Computed values

MnPtZn2 (space group I4/mmm), at 3 GPa by DFT-HSE06 => magnetic moment 1.11 μB/atom
Ru7Nb2 (space group C2/m) by PET-OMat-S (machine-learned potential) => formation energy 0.05 eV/atom